Calculated properties

ScAlO3 in R3c, (11-20) surface, 5.0 Å film by DFT (LDA) → mean distance to the nearest neighbour 1.860 Å, distance between the film's outermost nuclei 4.151 Å, shortest distance between two atoms 1.764 Å
LiSbF2Br2 (100) surface in Pmn2_1, 7.8 Å film by DFT-PBEsol → mean distance to the nearest neighbour 2.196 Å, distance between the film's outermost nuclei 6.938 Å, shortest distance between two atoms 1.843 Å
SnPbSe2 (100) surface in P4/nmm, 6.5 Å film by DFT-PBE → mean distance to the nearest neighbour 2.733 Å, distance between the film's outermost nuclei 4.236 Å, shortest distance between two atoms 2.563 Å
NbP (110) surface in I4_1md, 4.7 Å film by DFT-PBEsol → mean distance to the nearest neighbour 2.484 Å, distance between the film's outermost nuclei 3.773 Å, shortest distance between two atoms 2.451 Å
GaAl5N6, (10-10) thin film, about 9 Å thick ({11-20} on the underlying hexagonal axes), with B for the outermost Al by DFT-PBEsol → mean distance to the nearest neighbour 1.702 Å, height between the outermost atoms 6.986 Å, distance from a replaced site to the nearest atom of the rest of the film 1.499 Å
MoWS2Te2 in Cm, 2D form, 1 layer by r²SCAN+D3(BJ) → mean distance to the nearest neighbour 2.503 Å, height between the outermost atoms 3.683 Å, lattice constant a 3.364 Å, lattice constant b 5.767 Å
In2SeS in Cm, sheet, 1 layer by PBE+D3(BJ) → mean distance to the nearest neighbour 2.578 Å, height between the outermost atoms 5.471 Å, lattice constant a 3.952 Å, lattice constant b 20.49 Å
VSe2 in P-3m1, 2D form, 1 layer by PBE+D3(BJ) (remark: not the ground state) → mean distance to the nearest neighbour 2.477 Å, height between the outermost atoms 3.180 Å, lattice constant a 3.290 Å
CoCu3Sn4 in P-3m1, (10-10) surface, 3.5 Å film by DFT-PBEsol → mean distance to the nearest neighbour 2.511 Å, distance between the film's outermost nuclei 2.359 Å, shortest distance between two atoms 2.477 Å
YScInN3 in C2/m, (100) surface, 9.8 Å film by DFT-r2SCAN → mean distance to the nearest neighbour 2.159 Å, distance between the film's outermost nuclei 8.188 Å, shortest distance between two atoms 2.052 Å
Rh, (110) film, about 13 Å thick, with Ru for the outermost Rh by DFT-PBEsol → mean distance to the nearest neighbour 2.590 Å, height between the outermost atoms 11.75 Å, distance from a replaced site to the nearest atom of the rest of the film 2.548 Å
ordered CuIn0.5Al1.5 (110) surface in Fmm2, 4.3 Å film by DFT-PBE → mean distance to the nearest neighbour 2.532 Å, distance between the film's outermost nuclei 3.871 Å, shortest distance between two atoms 2.449 Å
C54 TiGe2 (001) surface in Fddd, 10.9 Å film by DFT-PBEsol → mean distance to the nearest neighbour 2.613 Å, distance between the film's outermost nuclei 8.975 Å, shortest distance between two atoms 2.563 Å
ordered In0.5Ga0.5N (11-20) surface in R3m, 8.5 Å film by DFT-PBE → mean distance to the nearest neighbour 1.978 Å, distance between the film's outermost nuclei 7.182 Å, shortest distance between two atoms 1.875 Å
ordered AlP0.5As0.5 (11-20) surface in R3m, 7.9 Å film by DFT-PBEsol → mean distance to the nearest neighbour 2.373 Å, distance between the film's outermost nuclei 6.574 Å, shortest distance between two atoms 2.322 Å
α-GeSe in Pnma, 2D form, 4 layers by rev-vdW-DF2 → mean distance to the nearest neighbour 2.569 Å, height between the outermost atoms 19.15 Å, mean spacing of the layers 5.516 Å
ThPd in Pnma, (001) surface, 8.7 Å film by DFT-r2SCAN → mean distance to the nearest neighbour 2.886 Å, distance between the film's outermost nuclei 7.275 Å, shortest distance between two atoms 2.846 Å
CdPbTe2 in R3m, 2D form, 1 layer by r²SCAN+D3(BJ) → mean distance to the nearest neighbour 2.881 Å, height between the outermost atoms 5.363 Å, lattice constant a 4.544 Å
ZnMgNF (11-20) surface in P-6m2, 7.0 Å film by DFT-PBEsol → mean distance to the nearest neighbour 1.944 Å, distance between the film's outermost nuclei 5.741 Å, shortest distance between two atoms 1.866 Å
ordered FeSe0.5Te0.5 in P4mm, 2D form, 4 layers by rev-vdW-DF2 → mean distance to the nearest neighbour 2.431 Å, height between the outermost atoms 21.82 Å, mean spacing of the layers 6.127 Å
α-Bi2Pd in C2/m, (010) surface, 6.4 Å film by DFT-PBEsol → mean distance to the nearest neighbour 2.782 Å, distance between the film's outermost nuclei 5.313 Å, shortest distance between two atoms 2.764 Å
PbF2 in Fm-3m, (111) surface, 10.4 Å film by DFT-PBE → mean distance to the nearest neighbour 2.525 Å, distance between the film's outermost nuclei 8.294 Å, shortest distance between two atoms 2.514 Å
KBrF6 in R-3, (11-20) surface, 11.3 Å film by DFT-PBEsol → mean distance to the nearest neighbour 1.999 Å, distance between the film's outermost nuclei 10.66 Å, shortest distance between two atoms 1.849 Å
ordered Cd0.5Zn0.5Te (11-20) surface in P3m1, 4.5 Å film by DFT-PBE → mean distance to the nearest neighbour 2.641 Å, distance between the film's outermost nuclei 2.915 Å, shortest distance between two atoms 2.593 Å